r2SCAN meta-GGA gives a free-standing (111) slab, 1.89 nm thick, of Al-Sc compound Al3Sc (Pm-3m) (8 atomic planes, ordered array of 3.5 N adatoms per nm² on the upper surface) an optimized spacing between layers 1 and 2, counted from the top surface of 2.538 Å, an optimized spacing between layers 2 and 3, counted from the top surface of 2.381 Å and an optimized spacing between layers 3 and 4, counted from the top surface of 2.368 Å. RPBE gives antimony substituting for silicon at the Σ3 (112)[1-10] symmetric tilt grain boundary in fluorite CoSi2 (1.04 nm² per solute atom) (remark: not checked against measurements; the fracture surfaces are metastable) a Rice-Wang ΔW_sep per solute, most favorable free-surface site on either side of the fracture (< 0 embrittling) of -1.71 eV. r2SCAN meta-GGA gives Si guest atoms at the symmetric (10-11)[1-210] tilt boundary of hcp Ru (substitutional (Ru replaced), solute loading 1.52 atoms per nm²) a shortest Si-Ru contact of 2.50 Å, a Bader-analysis charge state of the silicon solute (negative = electrons gained) of 0.40 e and an additional expansion perpendicular to the boundary plane vs. the clean boundary of -0.03 Å. DFT (PBEsol) predicts that tetragonal (P42/nmc) Hf0.5Zr0.5O2 with Ca on 6.25% of the cation sites and compensating vacancies on 3.12% of the O sites (clamped to the polar phase's (001) plane at 0% biaxial strain, in its own lowest orientation, one quasi-random Hf15Zr15Ca2O62 cell) (remark: not checked against measurements; the tetragonal cell is distorted, and is tetragonal only on average) has a tr(ε∞)/3 of 5.19. r2SCAN+rVV10 gives the reaction B-O + HF → B-F + H-O of one molecule with one B-O bond in boron-doped amorphous silica (4 B per 15 Si, Si30B8O72 supercell) (B–O scission at a site chosen as representative, 1.36 Å bond, target B bound to 3 O, leaving-group O shared by 1 B and 1 Si with a bridging angle of 143°) (remark: not checked against measurements; the glass is a bond-switching model) an initial-state energy (molecule next to the bond) referenced to the free gas and the bare glass of -0.43 eV. DD-r2SCAN predicts that the point defect W_{Si} in Si (most stable configuration of each charge state) has a minimum principal component of the elastic dipole tensor, charge state -1, Fermi level at the valence band maximum (positive for expansion) of 2.1 eV, a middle of the three eigenvalues of the elastic dipole P, charge state q = -1, Fermi level pinned at the VBM, P > 0 for expansion of 2.1 eV and a maximum principal elastic dipole, charge -1, EF − E_VBM = 0 (positive for expansion) of 4.6 eV. DD-PBE0 on HSE06 geometries gives C on Si's site next to interstitial O in beta-Si3N4 (P63/m) (charge -1, spin 1/2, about C1 symmetry, nucleus: Si with 4 N at 1.71 to 1.75 Å, 1.71 Å from the atom with the most spin) (remark: this charge is never the stable one) a local spin population from Voronoi analysis of 0.008 electrons. r2SCAN meta-GGA gives Ag on Ni's site in MnP-type NiSi (Pnma) (remark: not checked against measurements) a relaxation volume of 9.3 Å3, a formation energy sensitivity to equibiaxial tensile strain in the (001) plane, ∂E_form/∂ε of -136 meV/% and a slope of defect formation energy vs. axial tensile strain, uniaxial stress in the [100] direction of -39 meV/%. rev-vdW-DF2 predicts that the band of the Si-N stretch of NH2 bonded to Si (mixed with the motion of the slab's own bonds; 3 modes per cell) at the reacting site before the step N-H* + Hf(NEtMe)4 → N-Hf(NEtMe)3* + HNEtMe on α-cristobalite SiO2(101) surface with 4.9 NH2/nm² (A_cell = 1.6 nm²) (remark: one of several forms of this termination) has a mean internuclear distance r of the bonds taking part in the stretch of 1.719 Å. r2SCAN+rVV10 predicts that the band of the bend of OH bonded to three Zn (mixed with the wag of OH2 bonded to Zn; the lower in wavenumber of 2 such; 4 modes per cell) on OH-covered wurtzite ZnO(10-10) with 3.0 terminal OH nm⁻², 3.0 bridging OH nm⁻² and 3.0 H2O nm⁻² (A_cell = 1.3 nm²) (remark: such values missed their lab check in r2SCAN+rVV10) has an intensity-weighted band centre (harmonic) of 1012 1/cm and an ω_harm (D in place of H) of 741 1/cm. CCSD(T)//ωB97X-D3(BJ) gives the formation of the PHCl⁺/Cl⁻ ion pair in electron collisions with free PHCl2 molecules (remark: not checked against measurements) a thermochemical threshold Eth(0 K) of 8.80 eV. optB88-vdW//rev-vdW-DF2 predicts that CH2NH(a) → CH2N(a) + H(a) on the Cu(111) facet (remark: not checked against measurements) has a reaction energy E_rxn, non-interacting separate adsorbates of 0.26 eV. detailed balance with unit sticking on rev-vdW-DF2 gives WF3(ads) on Si-terminated WSi2(112), tetragonal phase (remark: this method missed its lab check on binding energies; some starts fell apart, so it may be short-lived) a log10(k_des/s⁻¹) at 200 °C of -23.7, a log10(k_des/s⁻¹) at 300 °C of -16.4 and a log10(k_des/s⁻¹) at 400 °C of -11.3. r2SCAN+rVV10 predicts that HF adsorbed on GaAs(100)-(2×2), ending in As dimers with one H each (coverage 0.78 per nm², intact) (remark: not checked against measurements) has an adsorption energy (negative if bound) of -0.32 eV. transition-state theory on r2SCAN+rVV10 predicts that pentakis(dimethylamido)tantalum adsorbed on a full inhibitor layer of bis(dimethylamino)dimethylsilane (bound by SiMe2(NMe2)2 → SiC4H12N* + C2H6N*; 1.3 per nm²) on clean W(110) (slab cell with a surface area of 1.48 nm²) (remark: not checked against measurements; with estimated vibrations) has a log10 of the rate coefficient for molecular desorption in s⁻¹ at 150 °C of 12.1. harmonic transition-state theory on r2SCAN+rVV10//rev-vdW-DF2 gives the dissociation of CHCCH* into CHCC* and H* on N-terminated ε-TaN(10-11) (remark: the same calculation in rev-vdW-DF2 missed its lab check on barriers) a log10 of the forward rate coefficient in s⁻¹ at 200 °C of 6.1, a log10 of the forward rate coefficient in s⁻¹ at 300 °C of 7.5, a log10 of the forward rate coefficient in s⁻¹ at 400 °C of 8.5 and a 300 °C reverse rate constant per site at unit coverages, log10(k/s⁻¹) of 3.5. HSE06-D3(BJ)//r2SCAN+rVV10 gives the reaction O-H* + HfCp2Me2 → O-Hf(C5H5)Me2* + CpH (HfCp2Me2 = bis(cyclopentadienyl)dimethylhafnium) on amorphous Ta2O5 with 4.7 OH/nm² (slab cell with a surface area of 1.27 nm²) (remark: not checked against measurements; one patch of a glass that a learned potential made; the slab has a lower form) a reaction energy before product desorption, relative to the separated reactants of -1.54 eV, an overall reaction energy, separated reactants to separated products of -0.67 eV, a ΔE, separated reactants → separated products, annealed surface of -0.87 eV and a ΔE_des (gaseous product) of 0.87 eV. HSE06 on r2SCAN geometries predicts that an O atom (of a hydroxyl; neighbours Ga at 1.96 Å (which has 5 O), Ga at 1.98 Å (5 O); H at 0.969 Å; 0.97 Å from the defect) at interstitial H (charge -1; as a hydroxyl; nearest metals Ga at 2.3 Å, Ga at 2.4 Å, Ga at 2.4 Å, Ga at 2.9 Å and Ga at 3.0 Å) in amorphous Ga-Zn oxide (Ga:Zn = 5:1) (remark: such values missed their lab check; a learned potential made the glass; metals trap two of the electrons, and in HSE06 such forms are almost never as stable as charge +1; the sign means little, as η is near 1) has an electric quadrupole coupling constant C_Q of the O-17 nucleus of 6.50 MHz and an electric-field-gradient (EFG) asymmetry η of 0.91. ωB97M-V//ωB97X-D3(BJ) predicts that the gas-phase dissociation GeH2MeCl → GeH2Cl + CH3 (remark: not checked against measurements) has a bond dissociation energy (BDE) at 0 K of 3.37 eV. transition-state theory on optB88-vdW//r2SCAN+rVV10 (no better than guessing on published processes) predicts that the initial uptake of tricarbonyl(1,3-cyclohexadiene)ruthenium after the inhibitor acetic acid (100 Pa; a full layer wherever it stays) on bare Ru(0001) vs. methylated a-SiO2 as a SiOCH model (2.8 nm⁻² Si-CH3, 1.4 nm⁻² OH) (P_prec = 10 Pa) (remark: r2SCAN+rVV10 missed its lab check on sticking probabilities; first steps on ideal surfaces, not a film's selectivity; one patch of a glass that a learned potential made; the slab may have a lower form; this approach missed its lab check on selectivity; uptake on Ru(0001) is rough; uptake on SiOCH may be too high) has a log10 of the uptake rate ratio of Ru(0001) to SiOCH at 150 °C of -14.6, a log10 of the uptake rate ratio of Ru(0001) to SiOCH at 250 °C of -12.4 and a log10 of the uptake rate ratio of Ru(0001) to SiOCH at 350 °C of -11.0. HSE06-D3//r2SCAN+rVV10 predicts that SiH2(NHtBu)2 adsorbed on bare monoclinic ZrO2(-111) (molecular adsorbate, areal density 0.75 nm⁻²) (remark: not checked against measurements) has an adsorption energy (negative if bound) of -2.76 eV. r2SCAN+rVV10//rev-vdW-DF2 predicts that the reaction Ti(N(CH3)2)2Cl2(g) + 11/3 Al(CH3)3(g) + 9/2 H2(g) → Al3Ti(s) + 2/3 AlCl3(g) + 2 CH3NCH2(g) + 11 CH4(g) (remark: this method missed its lab check, putting depositions too far uphill) has an electronic contribution to the reaction energy of -5.17 eV, a reaction free energy at 200 °C with each gas at 1 bar of -6.30 eV, a reaction free energy at 300 °C with each gas at 1 bar of -6.65 eV and a reaction free energy at 400 °C with each gas at 1 bar of -6.97 eV. r2SCAN meta-GGA predicts that monoclinic β-Ga2O3 (C2/m) with 2.78% of the O atoms replaced by H (1.6×10²¹ cm⁻³) (ordered array of neutral impurities, 3 nearest-neighbor Ga of which 1 tetrahedral, pure host's r2SCAN lattice, local symmetry Cs, spin-orbit coupling neglected) (remark: not checked against measurements; another form is close in energy, and other methods may prefer it) has an EV(doped) − EV(undoped) with the host cores aligned of -0.049 eV, a spectral weight retained by the valence band edge of 90 %, a hydrogen character of the valence band edge of 0.0 %, a ΔE_CBM (doped minus undoped, host cores aligned) of 0.172 eV, an unfolded spectral weight of the conduction band minimum of 93 % and a H character of the CBM of 1.8 %. RPBE//r2SCAN+rVV10 gives the etch step (*Ge)2(*GeCl)GeCl + H2O(g) → (*Ge)2(*GeCl)Ge(OH) + HCl(g) (H2O replacing Cl) on (100) germanium with a 2×1 dimer reconstruction and every dimer atom singly Cl-terminated (1.28 nm² slab model) (remark: r2SCAN+rVV10 missed its lab check on barriers) an E(TS) − E(adsorbed reactants) of 0.98 eV, an energy of the transition state with respect to the infinitely separated reactants of 1.04 eV, a backward barrier from the surface-bound products of 0.06 eV and an effective activation energy Ea,eff (largest rise from any state to any subsequent state, desorption included) of 1.04 eV.